Computed values

crystal  space group  case  functional  remark  energy of substitution [eV]
Mg3Cd3Zn2Se8  P-4  Hg dopant on a Cd site (site 2 of 2), 1 in 6  optB88-vdW  doubtful: it includes the strain energy of another functional's geometry  1.0